bixbyite In2O3 (Ia-3), Zn on In's site next to Zn on In's site, charge -1, spin 1/2, on the In site with 6 O at a mean 2.18 Å and the In site with 6 O at a mean 2.19 Å, about C1 symmetry, nucleus: In with 6 O at 2.14 to 2.21 Å, 3.97 Å from the atom with the most spin; r2SCAN on HSE06 geometries (remark: this charge is never the stable one); quadrupole coupling eQVzz/h of ¹¹⁵In 156 MHz; net spin on the atom (in its Voronoi cell) 0.000 electrons